Calculated properties

formula & functional & closest I(ads)–W(surf) contact [angstrom] & I–H bond length in the adsorbate [angstrom] \\
\hline
HI/W(110) & rev-vdW-DF2 & 2.83 & 1.73 \\